DFT results

[r²SCAN+D3(BJ)-ATM] NaBH3 (#2), neutral point defect B_i, 60-atom cell, μi = μi(pure element) (remark: doubtful: it includes the strain energy of another functional's geometry): energy of formation = 2.94 eV
[DFT-LDA] Mg3Y3IrAgCu (#143), neutral point defect Cu_Mg, 27-atom cell, μi = μi(pure element) (remark: doubtful: it includes the strain energy of another functional's geometry): energy of formation = 0.66 eV
[DFT-LDA] In7N2PAs4 (Imm2), neutral P-on-In antisite (site 5 of 7), 28-atom cell, from the pure elements (remark: doubtful: it includes the strain energy of another functional's geometry): energy of formation = 0.44 eV
[DFT-LDA] Ca3Cu8Ga3 (P-1), neutral Ca vacancy (4-fold site), 28-atom cell, from the pure elements (remark: doubtful: it includes the strain energy of another functional's geometry): energy of formation = 3.07 eV